DFT results

formula; case; functional; remark; ΔBE (Hf 4f, Fermi-referenced solid minus vacuum-referenced HfF4 gas) [eV]
monoclinic HfO2(010) sandwiched between TiN(001) electrodes; "Hf atom (bonded to 5 O at 1.97 to 2.28 Å and 1 N at 2.28 Å; 2.3 Å into the monoclinic HfO2(010) from the electrode's outer plane) in a stack"; LAK ΔSCF on r2SCAN geometries; "atoms' shifts narrowly missed their lab check; one small model of the interface; the stack has a lower, rebuilt form; a final state screened by an electron from the metal, up to 1 eV under the poorly screened one; the oxide's binding energies are probably too high"; -8.60